r2SCAN predicts that tetragonal (P42/nmc) HfO₂ co-doped with 9.38 at.% La and 9.38 at.% P (cation basis) (stress-free, one quasi-random Hf26La3P3O64 cell) (remark: not checked against measurements; the tetragonal cell is distorted, and is tetragonal only on average) has a minimum pseudocubic lattice parameter of 5.143 Å, a median of the three pseudocubic lattice parameters of 5.150 Å and a longest edge of the pseudocubic cell of 5.233 Å.
r2SCAN+rVV10 gives t-phase ZrO₂ (P42/nmc) with 6.25% Gd (cation-site basis) and 1.56% compensating O vacancies (O-site basis) (clamped to the polar phase's (111) plane at +2% biaxial strain, in its own lowest orientation, one quasi-random Zr30Gd2O63 cell) (remark: this method missed its lab check; the tetragonal cell is distorted, and is tetragonal only on average) an energy above the polar Pca2_1 film of -8.0 meV per formula unit.
r2SCAN+rVV10 predicts that a C atom (bonded to 3 H and C) of intact adsorbed EtOH on clean C54-TiSi₂(001) slab (coverage 0.64 per nm²) (remark: the thin slab distorts; the surface is metastable, as it has a lower form) has a length of the C–H bond of 1.09 Å, an interatomic distance between bonded C atoms of 1.51 Å and a vertical position with respect to the top non-H surface atom prior to adsorption of 3.8 Å.
r2SCAN+rVV10 predicts that an unsupported (111) nanosheet comprising 2 cationic layers of m-Hf₀.₅Zr₀.₅O₂ (P21/c) (Hf and Zr in alternate planes, bare) (remark: not checked against measurements) has an eff. coordination no., cation layer 1 from the surface, avg. of both faces of 5.5.
ωB97M-V/SMD//B3LYP-D4 predicts that the first transition state in the aqueous cleavage of the Si-O bond of Si(OH)2F-OSi(OH)3 (a cluster model of SiO2) by water (helped by NH3) (3 further explicit waters, etchant at 1 mol/L, associative path; at this point: Si-O forms) has a Wiberg bond index (WBI) for the Si-O bond to the departing group of 0.73, a charge of the central Si in Knizia's intrinsic atomic orbital scheme of 1.94 e, an intrinsic atomic orbital (IAO) charge of the departing oxygen of -1.03 e and a Si-O WBO (bond being formed) of 0.22.
CCSD(T)//ωB97X-D3(BJ) predicts that gas-phase SnCl₂⁺ production via e⁻ + SnCl₂(OH) → SnCl₂⁺ + OH + 2e⁻ (remark: not checked against measurements) has an Eth (thermochemical, 0 K) of 11.85 eV.
r2SCAN+rVV10 predicts that MeOH adsorbed on fluorinated bixbyite In2O3(111), with 3.4 bridging F per nm² (coverage 0.56 per nm², intact) has a net Bader charge of the adsorbate of 0.05 e and a shift in the local vacuum level above the surface upon adsorption of -0.34 eV.
DD-RSH-CAM gives the point defect Ru_Hf in o-hafnium oxide (Pca2₁) (remark: less sure for a partly filled d or f shell) a donor level (+/0) above Ev of 2.44 eV, a donor level (+/0) below Ec of 4.66 eV, an acceptor level (0/-) above Ev of 3.25 eV, an acceptor level (0/-) below Ec of 3.85 eV, a double acceptor level (-/2-) above Ev of 4.67 eV and a double acceptor level (-/2-) below Ec of 2.43 eV.
HSE06-D3(BJ)//r2SCAN+rVV10 predicts that (tert-butyl)phosphine adsorbed on H-passivated Si(100)-2×1 with each dimer atom bonded to one H (1.18 nm² cell) (remark: not checked against measurements) has a molecular adsorption energy, E(surface + molecule) − E(surface) − E(molecule) of -0.46 eV.
HSE06 predicts that a Si dangling bond (backed by three O) with added H near the interface of SiO2 on Si(001) (model 3) (3.6 Å into the amorphous SiO2 from interface 2) (remark: one site in one model; a lower structure may be missing; this method missed its lab check) has a ΔE_pass (molecular H₂ reference, EF at Si midgap, negative if exothermic) of -1.97 eV.
LAK + Landauer transport predicts that Ni at the Σ5 (310)[001] symmetric tilt grain boundary in fcc Cu (substituting for Cu, 1.24 solute atoms per nm²) (remark: the same calculation in r2SCAN missed its lab check on pure metals' clean boundaries; the solute hardly binds there; the solute's site lies off the boundary plane; may not be converged) has an impurity-induced excess boundary resistance (resistance × area) of 0.018 fΩ m², a resistance–area product (RA) of 0.175 fΩ m², a ⟨R⟩, average electron reflection probability of 16.7 % and a G/A (Landauer) of 0.9511 ×10¹⁵ S/m².
scalar-relativistic r2SCAN gives a two-atom system of uncharged Hf and Re in free space (lowest electronic state found) an E(HOMO) at a distance of 0.45 Å of -3.27 eV, an E(HOMO) at a distance of 0.5 Å of -2.94 eV, an E(HOMO) at a distance of 0.6 Å of -1.75 eV, an E(HOMO) at a distance of 0.7 Å of -1.84 eV, an E(HOMO) at a distance of 0.8 Å of -2.38 eV and an E(HOMO) at a distance of 0.9 Å of -2.63 eV.
B2GP-PLYP-D3(BJ)//ωB97X-D3(BJ) predicts that the gas-phase dissociative electron attachment e⁻ + Zn(CH2SiMe3)Cl → Zn(CH2SiMe3)⁻ + Cl (remark: not checked against measurements) has an Eth (thermochemical, 0 K) of 3.56 eV.
transition-state theory on rev-vdW-DF2//r2SCAN+rVV10 gives the reaction O-[C3H9Si]* + Ru(EtCp)2 → O-Ru(EtCp)* + [C3H9Si]EtCp (Ru(EtCp)2 = bis(ethylcyclopentadienyl)ruthenium) at a full inhibitor layer of (dimethylamino)trimethylsilane (bound by SiMe3(NMe2) + H* → SiC3H9* + C2H7N; 2.7 per nm²), less one molecule per cell, on amorphous WO3 with 4.1 OH per nm² (a model of tungsten's native oxide) (1.46 nm² cell, gas at 10 Pa) (remark: not checked against measurements; from a constrained structure, not a true saddle; one patch of a glass that a learned potential made; the final products' energy is unknown; with estimated vibrations) a log10 of the net turnover frequency in s⁻¹ at 150 °C, neglecting competing reactions of -59.9, a log10 of the net turnover frequency in s⁻¹ at 250 °C, neglecting competing reactions of -48.7 and a log10 of the net turnover frequency in s⁻¹ at 350 °C, neglecting competing reactions of -41.1.
harmonic transition-state theory on optB88-vdW//rev-vdW-DF2 gives the reaction cyclo[CH2CH2CH2CH2CH2CH2CHCH]* → cyclo[CH2CH2CH2CHCH2CH2CHCH]* + H* on Rh(111) (remark: the same calculation in rev-vdW-DF2 missed its lab check on barriers) a log10(k1/s⁻¹), forward step, T = 200 °C of 4.2, a log10(k1/s⁻¹), forward step, T = 300 °C of 5.6, a log10(k1/s⁻¹), forward step, T = 400 °C of 6.7, a log10 kb (s⁻¹ per site, unit coverages) at 300 °C of 7.7 and a log10 of the fraction of gas-phase collisions with the surface that lead to reaction at 300 °C of 0.0.
scalar-relativistic r2SCAN predicts that a two-atom system of uncharged C and Rb in free space (lowest electronic state found, spin-unrestricted) has an expectation value of S² at a separation of 0.9 Å of 0.76, an expectation value of S² at a separation of 1 Å of 0.76, an expectation value of S² at a separation of 1.1 Å of 0.76, an expectation value of S² at a separation of 1.2 Å of 0.76, an expectation value of S² at a separation of 1.3 Å of 0.76 and an expectation value of S² at a separation of 1.4 Å of 0.76.
harmonic transition-state theory on rev-vdW-DF2 gives the reaction SiF2CH3* → SiFCH3* + F* on Si-terminated TaSi2(10-12) (remark: this method missed its lab check on barriers; the saddle has no imaginary mode on a rigid slab) a log10(k1/s⁻¹), forward step, T = 200 °C of 10.0, a log10(k1/s⁻¹), forward step, T = 300 °C of 10.6 and a log10(k1/s⁻¹), forward step, T = 400 °C of 11.0.
r2SCAN gives the point defect V_S in 2H-molybdenum disulfide (2H polytype, at the measured lattice, charge 0) (remark: the vacancy's electrons may be shared out unevenly) an average Bader charge of 6 S atoms 4.4 Å from the defect center of -0.61 e.
HSE06 gives the fluorine-on-oxygen substitutional defect in amorphous indium-gallium-zinc oxide (In:Ga:Zn molar ratio of 5:1:6) (at an O site originally bonded to Zn at 1.91 Å, Zn at 1.93 Å, Zn at 1.94 Å, Zn at 1.98 Å) (remark: a learned potential made the glass; not checked against measurements; one site in one model; in a larger cell the conduction band may take its electrons) a transition level (+/-) below Ec of -0.56 eV.
detailed balance with unit sticking on optB88-vdW//rev-vdW-DF2 gives CO adsorbed on Si-terminated Mo5Si3(110) (remark: the same calculation in rev-vdW-DF2 missed its lab check on binding energies) a log10 of the rate constant for desorption in s⁻¹ at 200 °C of -0.7, a log10 of the rate constant for desorption in s⁻¹ at 300 °C of 2.1 and a log10 of the rate constant for desorption in s⁻¹ at 400 °C of 4.1.
LC-ωPBE-D3(BJ)/SMD//B3LYP-D4 predicts that the aqueous hydrolysis of the Si-N bond of SiF₃-NHSiH₃ (Si3N4 cluster model) assisted by F⁻ (3 further explicit waters, etchant at 1 mol/L, associative path) (remark: this method missed its lab check; another path, with a much lower barrier, may be taken instead; ωB97M-V's Si-N barriers are far below those from measured etch rates) has a largest free energy barrier at 25 °C measured from the reactants or any preceding minimum of 71.4 kJ mol⁻¹ and a lg(k/s⁻¹) per bond from Eyring theory at 25 °C and c(etchant) = 1 mol/L of 0.3.
rev-vdW-DF2 predicts that SiH₃(ads) on Ir(111) (remark: this method missed its lab check; some starts fell apart, so it may be short-lived) has a formation energy with SiH₄(g) and H₂(g) as reference states of -1.13 eV.
r2SCAN+rVV10 gives a C atom (bonded to 3 H and Ga, and to Mo of the surface) of intact adsorbed GaMe3 on Mo(110)-(2×1)-O (θ = 1/2, 3-fold hollow sites) (coverage 0.89 per nm²) (remark: at best metastable, as a reacted form is lower) a smallest bond length d(C–H) of 1.09 Å, a longest C–H bond of 1.13 Å, a length of the C–Ga bond of 2.14 Å, a distance from adsorbate C to the bonded surface Mo atom of 2.43 Å and a vertical position with respect to the top non-H surface atom prior to adsorption of 1.4 Å.
r2SCAN+rVV10//rev-vdW-DF2 gives BO* dissociation to B* and O* on the W(110) surface (remark: the same calculation in rev-vdW-DF2 missed its lab check) a barrier height from the adsorbed reactant to the transition state of 1.02 eV.